Computed values

Within r2SCAN molecular dynamics, the recoil ejection of SiF from the surface of F-covered α-cristobalite SiO2(101) (4.9 F atoms/nm²) (kick 50° from the outward normal at a random open azimuth to the group SiF as a whole, which has 3 Si-O bonds to the surface and whose Si lies 1.45 Å below the highest atom, 1.63 nm² cell at 0 K, one trajectory after a recoil of 29.55 eV) is found to have a spin magnetic moment within the atom-centered spheres of the SiF at 90.76 fs into the trajectory of 0.10 μ_B.